zinc-blende AlAs (F-43m), Fe on Al's site, in its lowest form at each charge by DFT-r2SCAN (remark: not checked against measurements) -> isotropic elastic dipole in charge state 0 (positive for lattice expansion) -0.4 eV